[r²SCAN+rVV10] rhombohedral TiP₂S₆ [R3]: elastic shear modulus = 16.1 GPa, Young's modulus = 39.4 GPa, Poisson's ratio ν = 0.22, ρ_calc = 2.53 g/cm^3, modulus of hydrostatic compression = 20.0 GPa, A_U = 3.0
[r2SCAN meta-GGA] cubic Al₄ZrY [F-43m]: elastic shear modulus = 86.2 GPa, Young's modulus = 202 GPa, Poisson's ratio ν = 0.17, ρ_calc = 4.23 g/cm^3, modulus of hydrostatic compression = 102 GPa, A_U = 0.03
[r2SCAN meta-GGA] tetragonal Ga₂Rh₂Y [P4/nmm]: elastic shear modulus = 29.8 GPa, Young's modulus = 83.4 GPa, Poisson's ratio ν = 0.40, ρ_calc = 8.13 g/cm^3, modulus of hydrostatic compression = 137 GPa, A_U = 0.19
[r2SCAN meta-GGA] rhombohedral Ru₃HfBa₄O₁₂ [R-3m]: elastic shear modulus = 47.5 GPa, Young's modulus = 127 GPa, Poisson's ratio ν = 0.34, ρ_calc = 7.25 g/cm^3, modulus of hydrostatic compression = 132 GPa, A_U = 1.9
[r²SCAN+U] Sr3Nb2MoO9 [P-3m1]: elastic shear modulus = 86.5 GPa, Young's modulus = 223 GPa, Poisson's ratio ν = 0.29, ρ_calc = 5.76 g/cm^3, modulus of hydrostatic compression = 177 GPa, A_U = 0.64
[r2SCAN meta-GGA] Sc3Mg3Pd2Au [P-62m]: elastic shear modulus = 13.2 GPa, Young's modulus = 37.7 GPa, Poisson's ratio ν = 0.43, ρ_calc = 5.84 g/cm^3, modulus of hydrostatic compression = 85.8 GPa, A_U = 2.8
[r2SCAN meta-GGA] BaMg2Ag3 [Cmcm]: elastic shear modulus = 15.1 GPa, Young's modulus = 40.1 GPa, Poisson's ratio ν = 0.33, ρ_calc = 5.62 g/cm^3, modulus of hydrostatic compression = 39.3 GPa, A_U = 0.24
[r²SCAN+rVV10] rhombohedral InYK₂Cl₆ [R3]: elastic shear modulus = 4.2 GPa, Young's modulus = 11.5 GPa, Poisson's ratio ν = 0.39, ρ_calc = 2.55 g/cm^3, modulus of hydrostatic compression = 14.0 GPa, A_U = 2.0
[r2SCAN meta-GGA] monoclinic Fe₂Pr₂Si₂C [C2/m]: elastic shear modulus = 59.9 GPa, Young's modulus = 146 GPa, Poisson's ratio ν = 0.22, ρ_calc = 6.23 g/cm^3, modulus of hydrostatic compression = 84.5 GPa, A_U = 1.2
[r2SCAN meta-GGA] cubic ReHoBa₂O₆ [Fm-3m]: elastic shear modulus = 70.1 GPa, Young's modulus = 183 GPa, Poisson's ratio ν = 0.31, ρ_calc = 8.21 g/cm^3, modulus of hydrostatic compression = 158 GPa, A_U = 0.08
[r2SCAN meta-GGA] tetragonal AuHf₂Si₂ [P4/mbm]: elastic shear modulus = 76.1 GPa, Young's modulus = 197 GPa, Poisson's ratio ν = 0.29, ρ_calc = 12 g/cm^3, modulus of hydrostatic compression = 159 GPa, A_U = 1.1
[r2SCAN meta-GGA] orthorhombic CrCe₂N₃ [Immm]: elastic shear modulus = 106 GPa, Young's modulus = 266 GPa, Poisson's ratio ν = 0.25, ρ_calc = 7.59 g/cm^3, modulus of hydrostatic compression = 176 GPa, A_U = 0.29